W–O bond cleavage in WO₂(OH)-OWO₂OH (a cluster model of WO₃) by HF₂⁻ in aqueous solution, 6 extra explicit H2O, [etchant] = 1 M, incoming ligand coordinates to the metal first by ωB97M-V/C-PCM//B3LYP-D4 (remark: this method missed its lab check; the change with temperature is unreliable; the metal has fewer neighbors than in many solids, so may react far more easily than its film; the metal may hold too few waters; ωB97M-V's barriers on metals are below measured ones; forms with a further bridge, which can be much lower, were left out) => base-10 logarithm of the per-bond Eyring rate in s⁻¹ at 80 °C and an etchant concentration of 1 mol L⁻¹ 3.2